[PBEsol] Ti2Sn (space group P63/mmc): stiffness matrix element C33 = 269.4 GPa, stiffness matrix element C44 = 54.27 GPa, Poisson's ratio νH in the Hill approximation = 0.280, longitudinal acoustic velocity (polycrystalline average) = 5.619 km/s, transverse elastic wave velocity in the polycrystal = 3.108 km/s, Debye temperature ΘD from the average sound velocity = 395.7 K
[r²SCAN] CuLa₂Ba (space group #99): ρ = 5.742 g/cc, average distance from each atom to its closest neighbor = 3.317 Å, unit cell dimension a = 3.813 Å, unit cell dimension c = 9.520 Å, average Cu-site bond length (13 nearest neighbors) = 3.488 Å
[HSE06] HfMoGa (space group Imma): cell volume per atom = 17.3 Å3/atom
[PBEsol] AuIrY₂C (space group #123): K0 = 134 GPa
[r²SCAN] MgY2Ag (space group P4/mmm): unit cell dimension a = 3.718 Å, unit cell dimension c = 7.413 Å, ρ = 5.022 g/cc, average distance from each atom to its closest neighbor = 3.186 Å
[PET-OMat-S (machine-learned potential)] Nb₃Zr₄ (space group #139), lattice fixed to that of Ta₄Nb₃: lowest ω_opt(Γ) (< 0 if imaginary) = 47.52 cm^-1
[LDA+SOC] L12 Ni3Mn (space group Pm-3m), on the lattice of Ni3Pd: net magnetization = 1.13 μ_B/atom [measured: unstrained Ni0.75Mn0.25 (Pm-3m): saturation moment per atom = 1.02 μB (atomically ordered)]
[PET-OMat-S (machine-learned potential)] Zr6AgP2 (space group P-62m): isotropic shear modulus μ (Hill approximation) = 46.40 GPa, VRH Young's modulus = 123.6 GPa, stiffness matrix element C11 = 186.7 GPa, stiffness matrix element C12 = 96.50 GPa, stiffness matrix element C13 = 98.39 GPa, stiffness matrix element C33 = 149.9 GPa
[PBEsol] AgCu2InS4 (space group I-42m) (remark: without LO-TO splitting): highest Γ-point phonon frequency = 325 cm^-1
[r²SCAN] LaRbKSbSe₄ (space group #10): ρ = 4.543 g/cc, average distance from each atom to its closest neighbor = 3.065 Å, unit cell dimension a = 7.544 Å, b-axis lattice constant = 4.347 Å, unit cell dimension c = 8.207 Å, lattice parameter β (conventional cell) = 107.8 °
[optB86b-vdW] Co₉MoV₂ (space group #164): DOS near EF (about ±0.4 eV) = 0.965 states/eV per atom
[SCAN] B₃N₂As (space group #119), uniaxial strain ε = +2.25% along [110]: cell volume per atom = 8.3 Å3/atom
[HSE06] corundum V2O3 (space group R-3c), -2% biaxial strain in the (11-20) plane (remark: doubtful: it relaxed to a cell whose proportions differ from the given one's by over 8%): net magnetization = 0.80 μ_B/atom
[r²SCAN] BaPt (space group R-3m) (remark: doubtful): lowest ω_opt(Γ) (< 0 if imaginary) = 56.08 cm^-1, phonon-limited in-plane resistivity ρab at 300 K = 53.73 micro-ohm cm, phonon contribution to the c-axis resistivity at 300 K = 34.09 micro-ohm cm, λ = 1.060, mean free path le of conduction electrons at 300 K = 16.55 nm
[PBEsol+DMFT] ScRhZn4 (space group F-43m): largest long-lived d-shell local moment in the paramagnetic state = 0.008 Bohr magnetons, largest unscreened (instantaneous) d-shell local moment = 1.112 Bohr magnetons
[HSE06] ZnGa₂GeN₄ (space group #82): cell volume per atom = 11.3 Å3/atom
[HSE06] IrPS (space group #198), uniaxial strain ε = +1.2% along [001]: cell volume per atom = 15.1 Å3/atom
[r²SCAN] ordered Hf₀.₅Zr₁.₅Pd (space group #99), at p = 2 GPa: unit cell dimension a = 3.306 Å, unit cell dimension c = 10.73 Å, ρ = 9.418 g/cc, average distance from each atom to its closest neighbor = 2.874 Å, shortest bond length from Zr to its first coordination sphere = 2.875 Å, distance from zirconium to the furthest atom in its first coordination sphere = 3.736 Å
[GAM] ordered Mg₀.₂₅Hg₀.₇₅O (space group #215) (remark: doubtful: the cell is unstable against strain in DFT): longitudinal acoustic velocity (polycrystalline average) = 3.607 km/s, transverse elastic wave velocity in the polycrystal = 1.556 km/s, Debye temperature ΘD from the average sound velocity = 202.2 K
[HISS] Ag2In (space group Fd-3m): computed E_gap = 0.00 eV
[HSE06] Re (space group #223): computed E_gap = 0.00 eV [measured: Re (P63/mmc): band gap = 0 eV (a metal, no gap)]
[LDA] Hf3Zr2TiSn2 (space group Fmmm): DOS near EF (about ±0.4 eV) = 1.155 states/eV per atom, enthalpy of mixing ΔH_mix from the I4/mmm end members Zr₅TiSn₂ and Hf₅TiSn₂ = 1.472 meV atom⁻¹
[r²SCAN] TiGeO₄ (space group #119), under biaxial strain of -1.2% in the (001) plane: orientationally averaged effective hole mass (harmonic average) = 2.123 m₀
[r2SCAN-L] Zn₃Si (space group #47): DOS near EF (about ±0.2 eV) = 0.296 states/eV per atom, Fermi velocity averaged over the Fermi surface = 12.77 10⁵ m/s
[vdW-DF-cx] monoclinic NiP₂, (010) in-plane biaxial strain of +3%, no out-of-plane cell relaxation: strain energy Es = 22.62 meV atom⁻¹, mean biaxial stress (tension positive) = 7.766 GPa
[optB88-vdW] ordered In₀.₄Ga₀.₆P₀.₈Sb₀.₂ (space group #160), under biaxial strain of -1.6% in the (0001) plane: computed E_gap = 0.00 eV
[LAK] Mo₂SrSi₂C (space group #123): DOS near EF (about ±0.2 eV) = 0.391 states/eV per atom
[LDA] SnTiBa₂Se₆ (space group #225): ΔEf = -1.12 eV/atom
[HSE06] RbTlSe (space group R3m), on the lattice of RbTlS: computed E_gap = 1.95 eV
[LDA] MgSc2Ru (space group P4/mmm), on the lattice of MgSc2Zr (remark: without LO-TO splitting): highest Γ-point phonon frequency = 268 cm^-1
[PBEsol] Tl₃Y₂LaS₃TeSe₂ (space group #8): ΔEf = -1.38 eV/atom
[SevenNet-l3i5 (machine-learned potential)] CoTa₄Si (space group #97): cell volume per atom = 16.0 Å3/atom